First-principles data

EAM (force field) predicts that TiAu6Al6 (space group Immm) (remark: doubtful: it relaxed to a cell whose proportions differ from the given one's by over 8%; without LO-TO splitting) has a top zone-centre optical mode of 278 cm^-1.